Within LDA, neutral H in an interstitial position in rhombohedral HfGe5N8 in R-3m (vs. pure elements, 28 atoms/cell) (remark: doubtful: it includes the strain energy of another functional's geometry) is found to have a defect formation energy of 0.73 eV.
The (11-20) facet of rhombohedral Sn3P4 in R-3m (10.2 Å thick film) was studied in AM05, where its work function equals 4.37 eV.
A neutral vacant Ge site in orthorhombic YRhGe in Pnma (vs. pure elements, 24 atoms/cell) was studied in HSE06 (remark: doubtful: it includes the strain energy of another functional's geometry), where its defect formation energy equals 2.87 eV.
Within HSE06, a neutral vacant Zn site (next to 4 Zn and 4 Zr) in cubic ZrAuZn2 in F-43m (supercell of 32 atoms) is found to have a density of states within about 0.4 eV of the Fermi level of 0.247 states/eV per atom.